{"formula": "orthorhombic scandium zirconium nitride (Sc2ZrN3)", "sg": "#71", "xc": "r2SCAN", "DOS at the Fermi level [per eV per atom]": 0.19}